Computed values

According to r2SCAN+rVV10, C<sub>8</sub>H<sub>12</sub>N<sub>2</sub>NiO<sub>4</sub>S in Pmc2<sub>1</sub> has an onset of opposite-spin states below the top of the valence band of 0.16 eV and an opposite-spin conduction band edge above the CBM of 0.83 eV.

At the DFT-r2SCAN level, Y3Ga4Al2 in C2/m shows an interband ε<sub>2</sub> at 0.5 eV of 20, an interband ε<sub>2</sub> at 0.75 eV of 11, an interband ε<sub>2</sub> at 1 eV of 9.1, an interband ε<sub>2</sub> at 1.25 eV of 14, an interband ε<sub>2</sub> at 1.5 eV of 21 and an interband ε<sub>2</sub> at 2 eV of 14.

According to DFT-r2SCAN, UTm<sub>2</sub>Ca<sub>3</sub>N<sub>6</sub> in C2/m has a m*<sub>DOS</sub> (electrons) of 6.5 mₑ, an effective DOS N<sub>c</sub> (T = 300 K) of 4.1e+20 cm^-3, an energy separation between the two lowest conduction bands of 0.34 eV, a hole effective mass m<sub>h</sub>* of 4.2 mₑ, an effective hole mass for density of states calculations of 10 mₑ and an effective valence band density of states (300 K) of 8.5e+20 cm^-3.

At the DFT-r2SCAN level, FeSrN<sub>3</sub> in Cmcm shows an average QTAIM charge of Sr of 1.57 e, an average QTAIM charge of Fe of 1.26 e and an average QTAIM charge of N of -0.94 e.

At the DFT-r2SCAN level, Ca3Ag4Si2 in C2/m shows an EFG tensor eigenvalue V<sub>zz</sub> for Si of 2.10 ×10²¹ V/m² and an electric field gradient asymmetry η at the silicon nucleus of 0.27.

According to DFT-r2SCAN, PdRhYLa in Amm2 has an EFG tensor eigenvalue V<sub>zz</sub> for La of -6.02 ×10²¹ V/m², an electric field gradient asymmetry η at the lanthanum nucleus of 0.57, an abs(C<sub>Q</sub>) for La of 30.0 MHz, a highest La NQR frequency of 6.21 MHz, an EFG tensor eigenvalue V<sub>zz</sub> for Y of 2.33 ×10²¹ V/m² and an electric field gradient asymmetry η at the yttrium nucleus of 0.71.

According to DFT-r2SCAN, SnTi<sub>4</sub>C<sub>2</sub>S in P-6m2 has an interband ε<sub>2</sub> at 3 eV of 12 and an interband ε<sub>2</sub> at 5 eV of 12.

At the r2SCAN+U level, NiSn<sub>3</sub>P<sub>4</sub>O<sub>16</sub> in Pm shows a m*<sub>DOS</sub> (electrons) of 1.1 mₑ, an effective DOS N<sub>c</sub> (T = 300 K) of 2.8e+19 cm^-3, a gap to the next-higher conduction band in the same spin channel of 0.41 eV, a hole effective mass m<sub>h</sub>* of 2.0 mₑ, an effective hole mass for density of states calculations of 3.7 mₑ and an effective valence band density of states (300 K) of 1.8e+20 cm^-3.

At the r2SCAN+rVV10 level, SrRbBr<sub>3</sub> in R-3 shows an energy above the convex hull of 54 meV/atom, a cohesive energy per atom of 3.66 eV atom⁻¹ and a volumetric mass density of 3.38 g/cm³.

According to DFT-r2SCAN, Zn<sub>15</sub>Ir in P-6m2 has a formation energy of -0.08 eV atom⁻¹.

At the DFT-r2SCAN level, La2Mg in I4/mmm shows a reflectance at 450 nm of 61 %, a reflectance at 550 nm of 66 %, a reflectance at 633 nm of 64 % and a reflectance at 650 nm of 63 %.

According to r2SCAN+rVV10, C<sub>2</sub>H<sub>14</sub>N<sub>2</sub>Nd<sub>2</sub>O<sub>16</sub>S<sub>4</sub> in P2<sub>1</sub>/c has an average Bader volume of N of 12.6 Å³, an average Bader volume of H of 3.2 Å³, an average Bader volume of Nd of 15.9 Å³, an average Bader volume of C of 8.0 Å³, an average Bader volume of S of 8.4 Å³ and an average Bader volume of O of 15.8 Å³.